DFT results

β-Si3N4(0001) with 6.0 OH and 6.0 NH per nm², reaction O-H* + HfI4 → O-HfI3* + HI, 1.50 nm² cell, gas at 10 Pa; transition-state theory on r2SCAN+rVV10 (remark: this method missed its lab check on sticking probabilities; a lower path may exist; includes a surface proton's move; the slab has a lower form); kB T² d ln k/dT for the reaction from the adsorbed state at 250 °C 1.53 eV; log10(ν / s⁻¹) of the reaction out of the adsorbed state at 250 °C 13.4; log10(k/s⁻¹) from the adsorbed state at 250 °C -1.4
reaction Si(CH3)3(OC(CF3)(CHC(CF3)(O)))* → hfac* + Si(CH3)3* on Ir(111), hfac: hexafluoroacetylacetonate; RPBE//rev-vdW-DF2; ETS − E(gas-phase reactant) 2.07 eV